First-principles data

DFT (r2SCAN) run on Nb3MnRu4 [Pmmm] finished: intraband plasma frequency = 3.43 eV, Fermi-surface rms average of vF = 3.93 ×10⁵ m/s, resistivity–mean free path product (ρλ) = 18.0 ×10⁻¹⁶ Ω m², minimum plasma frequency = 1.76 eV, largest intraband plasma frequency = 4.06 eV, ρ0λ along the best axis = 13.2 ×10⁻¹⁶ Ω m²
DFT (r2SCAN) run on ordered Sr0.5Ca0.5YS2 [P2/m, monoclinic] finished: stiffness matrix element C11 = 140 GPa, stiffness matrix element C12 = 36.9 GPa, stiffness matrix element C13 = 51.8 GPa, stiffness matrix element C22 = 139 GPa, stiffness matrix element C23 = 51.6 GPa, stiffness matrix element C33 = 125 GPa
DFT (r2SCAN) run on Nb1 Si1 Ti1 [Pnma, orthorhombic] finished: average interband dielectric loss factor ε″ over the 800–2500 nm band = 42
r2SCAN+U run on K3 Mo1 O8 P2 [P-3m1, trigonal] finished: atomic volume = 14.0 A^3/atom
DFT (r2SCAN) run on Ag2 Ir1 La4 Pt1 [P2/m, monoclinic] finished: stiffness matrix element C46 = 10.0 GPa
DFT (r2SCAN) run on Li2 Si1 Zn1 [P6_3/mmc, hexagonal] finished: stiffness matrix element C11 = 158 GPa, stiffness matrix element C12 = 28.0 GPa, stiffness matrix element C13 = 6.5 GPa, stiffness matrix element C33 = 79.3 GPa, stiffness matrix element C44 = 31.3 GPa
DFT (r2SCAN) run on Ca2 O6 Rh1 Ru1 [P2_1/c, monoclinic] finished: density-of-states mass of conduction electrons = 0.94 m_e, conduction-band effective DOS at 300 K = 2.3e+19 per cm³, spacing of the two lowest conduction bands in the spin channel of the CBM = 0.00 eV, spin splitting between the conduction band edges = 1.10 eV, valence-band hole effective mass = 2.5 m_e, hole DOS effective mass = 4.1 m_e
DFT (r2SCAN) run on Ge1 Pd6 Sn2 [P-62m, hexagonal] finished: DOS at the Fermi level = 0.20 per eV per atom